Calculated properties

Within r2SCAN meta-GGA, cubic Laves phase NpRu2 is found to have a Np 6d partial density of states at the Fermi level per eV per Np atom of 0.30, a Np 5f partial density of states at the Fermi level per eV per Np atom of 1.06 and a Ru 4d partial density of states at the Fermi level per eV per Ru atom of 0.67.
Within r2SCAN meta-GGA, EuNi2SiP (I4mm) is found to have a DOS at E_F of 0.71 per eV per atom.
AgGe2TeSe2 (Cmc2_1) was studied in r2SCAN+rVV10, where its color coordinate L* equals 62, its CIELAB a* equals -5, its color parameter b* equals -9 and its CIE 1976 a,b chroma equals 10.
Y3Pd2Zn3 (P-62m) was studied in r2SCAN meta-GGA, where its ε_2^inter(3 eV) equals 9.8 and its ε_2^inter(5 eV) equals 6.8.
Within r2SCAN+U+rVV10, Rb2NiMnBr6 (Fm-3m) is found to have a magnetic moment on the nickel atom of -1.59 μB and a magnetic moment on the manganese atom of 4.47 μB.
Within r2SCAN+U, GaUBr5 (C2/c) is found to have a total magnetic moment per atom of 0.29 μB per atom.
K3Eu(AsO4)2 (P21/m) was studied in r2SCAN meta-GGA, where its n(K 3p) per atom summed over filled states equals 6.0, its band center ε_3p − E_VBM of occupied K states equals -11.48 eV, its n(Eu 5d) per atom summed over filled states equals 1.2, its band center ε_5d − E_VBM of occupied Eu states equals -2.90 eV, its n(Eu 4f) per atom summed over filled states equals 6.2 and its band center ε_4f − E_VBM of occupied Eu states equals -0.89 eV.
Within r2SCAN meta-GGA, Sr5Sn4 (C2/m) is found to have an ε_2^inter(3 eV) of 12 and an ε_2^inter(5 eV) of 5.1.
YIn2 (Imma) was studied in r2SCAN meta-GGA, where its λ at the reflectance dip equals 740 nm and its R at the reflectance dip equals 50 %.
SrFe2Ge2 (C2/m) was studied in r2SCAN meta-GGA, where its mean atomic volume equals 18.7 Å³/atom.
Within r2SCAN+rVV10, C7H4N2F2 (P-1) is found to have a m_h at 8° to the (100) plane normal of 12 mₑ and a m_h* (7° from c) of 47 mₑ.
Within r2SCAN+U, LuCuB5O10 (Ibam) is found to have an absolute value of eQV_zz/h at the copper nucleus of 96.9 MHz and a highest-frequency Cu NQR line of 48.6 MHz.
YbYAgS3 (C2/m) was studied in r2SCAN meta-GGA, where its Ag 4d partial density of states at the Fermi level per eV per Ag atom equals 0.002, its Yb 5d partial density of states at the Fermi level per eV per Yb atom equals 0.007, its Yb 4f partial density of states at the Fermi level per eV per Yb atom equals 2.39, its Y 4d partial density of states at the Fermi level per eV per Y atom equals 0.011 and its S 3p partial density of states at the Fermi level per eV per S atom equals 0.006.
Within r2SCAN meta-GGA, La2Ni4Al5 (Fmmm) is found to have an ε_2^inter(0.5 eV) of 77, an ε_2^inter(0.75 eV) of 39, an ε_2^inter(1 eV) of 24, an ε_2^inter(1.25 eV) of 21, an ε_2^inter(1.5 eV) of 19 and an ε_2^inter(2 eV) of 20.
Within r2SCAN meta-GGA, double perovskite Ba2CaOsO6 is found to have a ħω_p of 1.48 eV, a Fermi-surface rms average of v_F of 1.52 ×10⁵ m/s, a figure of merit ρ_0λ of 36.1 ×10⁻¹⁶ Ω m² and a transport spin polarisation of 100 %.
Within r2SCAN shifted to the HSE06 gap, NaGdAs2O7 (C2) is found to have a photon energy hν at the 1 per micron onset of direct absorption of 5.93 eV, a theoretical E_onset − E_g of 0.26 eV, a photon energy hν at the 10 per micron onset of direct absorption of 6.81 eV, a direct optical absorption coefficient α at λ = 589 nm of 0.00 per μm and an ideal solar cell efficiency for a 0.5 μm thick absorber with direct absorption only of 0.0 %.